{"compound": "Ti6PdIn", "space_group": "Pm-3", "method": "DFT-r2SCAN", "shear modulus G [GPa]": 55.1, "modulus of elasticity [GPa]": 143, "Poisson's coefficient ν": 0.30, "mass per unit volume [g/cm^3]": 6.21, "bulk modulus [GPa]": 119, "AU": 0.09}
{"compound": "PaGeMoO6", "space_group": "P-31c", "method": "r²SCAN+U", "maximum sphere-projected spin moment [μ_B]": 1.82, "min E(other magnetic orders) − min E(altermagnetic orders) [meV per magnetic atom]": -4.5}
{"compound": "FePtAu2", "space_group": "P4mm", "method": "DFT-r2SCAN", "logarithmic volume derivative of the magnetic moment": 0.34, "bulk modulus [GPa]": 171}
{"compound": "Ti4Al2CN", "space_group": "P-3m1", "method": "DFT-r2SCAN", "ΔHf [eV atom⁻¹]": -1.04}
{"compound": "Y2OTe2", "space_group": "Ibam", "method": "r²SCAN+rVV10 shifted to the HSE06 gap", "static refractive index n(0)": 2.86, "ε_inf": 8.15, "real refractive index (589 nm)": 3.56, "optical anisotropy Δn in the long-wavelength limit": 0.210, "double refraction for 589 nm light": 1.143, "E_onset (direct absorption, α = 1/μm) [eV]": 2.05}
{"compound": "Zn3FeInO6", "space_group": "R3m", "method": "r²SCAN+U shifted to the HSE06 gap", "refractive index at 589 nm (E ⊥ c)": 2.07, "RI at 589 nm (along c)": 2.10}
{"compound": "Ba3PN", "space_group": "Pmc21", "method": "r²SCAN+rVV10", "mh* along b [m_0]": 1.5, "effective mass of holes in the a direction [m_0]": 1.8, "hole mass parallel to the c-axis [m_0]": 2.8}
{"compound": "KLiMoCl6", "space_group": "Cc", "method": "r²SCAN+U+rVV10", "effective density of states in the valence band at 300 K [cm^-3]": 2e+20, "energy separation to the next valence band of the same spin [eV]": 0.00, "energy distance to the opposite-spin VBM [eV]": 0.72}
{"compound": "Ca5Rh2Au2", "space_group": "Cmce", "method": "DFT-r2SCAN", "ΔHf [eV atom⁻¹]": -0.54}
{"compound": "ScIrGaAl4", "space_group": "P4/mmm", "method": "DFT-r2SCAN", "avg. Bader charge (Sc) [e]": 1.36, "avg. Bader charge (Ir) [e]": -5.32, "avg. Bader charge (Ga) [e]": -1.38, "avg. Bader charge (Al) [e]": 1.34}
{"compound": "TlMnSn2Cl8", "space_group": "P-1", "system": "Mössbauer hyperfine parameters of 119Sn", "method": "r²SCAN+rVV10", "tin isomer shift referenced to SnO2 or CaSnO3 [mm/s]": 3.88, "Mössbauer quadrupole splitting of tin [mm/s]": 1.17, "Vzz at the Sn nucleus [×10²¹ V/m²]": -13.2, "quadrupole asymmetry parameter for tin": 0.64}
{"compound": "SrInBr2Cl", "space_group": "P21/m", "method": "r²SCAN+rVV10", "a-axis electron effective mass [m_0]": 0.50, "electron effective mass along b [m_0]": 1.9, "conduction-band effective mass normal to the (001) plane [m_0]": 16}
{"compound": "C5H9N2O8Y", "space_group": "C2221", "method": "r²SCAN+rVV10", "N 2p orbital occupancy per atom": 4.1, "mean energy of the filled nitrogen 2p states measured from the valence band edge [eV]": -5.19, "H 1s orbital occupancy per atom": 0.7, "mean energy of the filled hydrogen 1s states measured from the valence band edge [eV]": -5.90, "Y 4d orbital occupancy per atom": 1.1, "mean energy of the filled yttrium 4d states measured from the valence band edge [eV]": -3.81}
{"compound": "AcBeBrF4", "space_group": "C2/m", "method": "DFT-r2SCAN", "average electron effective mass [m_0]": 0.49}
{"compound": "Y3AlN2", "space_group": "P63/mmc", "method": "DFT-r2SCAN", "Y–N nearest-neighbor distance [angstrom]": 2.39, "Y–Al nearest-neighbor distance [angstrom]": 3.22}
{"compound": "NaAlMo2O8", "space_group": "P-3m1", "method": "DFT-r2SCAN", "hull distance [meV per atom]": 8, "cohesive energy per atom [eV atom⁻¹]": 5.62, "mass per unit volume [g/cm^3]": 3.68, "experiment": "NaAlMo2O8 (monoclinic, C2/c): density = 3.638 g/cm³ (theoretical density from crystal structure)"}
{"compound": "RbThReN4", "space_group": "P21/m", "method": "DFT-r2SCAN", "splitting of the top two valence bands [eV]": 0.00}
{"compound": "FrRhF6", "space_group": "R-3", "method": "r²SCAN shifted to the HSE06 gap", "calculated excess of the optical onset over the energy gap [eV]": 0.01, "E_onset (direct absorption, α = 10/μm) [eV]": 3.21, "direct optical absorption coefficient α at λ = 589 nm [per μm]": 3.8, "ideal solar cell efficiency for a 0.5 μm thick absorber with direct absorption only [%]": 4.5}
{"compound": "CaIn3Sn", "space_group": "Cmcm", "method": "DFT-r2SCAN", "hyperbolic window width [eV]": 0.00, "average interband contribution to Im(ε) in the 800–2500 nm range": 60}
{"compound": "IrBiSb", "space_group": "P21/c", "method": "DFT-r2SCAN", "Sb 5s orbital occupancy per atom": 1.7, "mean energy of the filled antimony 5s states measured from the valence band edge [eV]": -9.76, "Sb 5p orbital occupancy per atom": 3.2, "mean energy of the filled antimony 5p states measured from the valence band edge [eV]": -3.63}
{"compound": "LiNpICl4", "space_group": "C2/m", "method": "r²SCAN+rVV10", "Np spin moment magnitude (with SOC) [μ_B]": 2.71}
{"compound": "RbGaCl3", "space_group": "P21/c", "method": "DFT-HSE06", "calculated smallest direct gap [eV]": 5.33, "calculated band gap in the presence of spin-orbit coupling [eV]": 5.30}
{"compound": "NH4FePO4·H2O", "space_group": "Pc", "method": "r²SCAN+U+rVV10", "average Bader volume of N [Å^3]": 16.3, "average Bader volume of H [Å^3]": 2.2, "average Bader volume of Fe [Å^3]": 9.8, "average Bader volume of P [Å^3]": 2.8, "average Bader volume of O [Å^3]": 15.2}
{"compound": "PdCr2Se4", "space_group": "Fd-3m", "method": "DFT-r2SCAN", "Re(ε) at 633 nm": 7.1, "imaginary part of the dielectric constant at a wavelength of 633 nm": 7.3}